First-principles data

## 4H-silicon carbide [P63mc, hexagonal], native C interstitial (C_i), 4H phase, S = 1/2 center with net charge +1 e, local symmetry close to C1
HSE06 hybrid DFT results
net spin on all the C atoms: 0.84 electrons
net spin on all the Si atoms: 0.16 electrons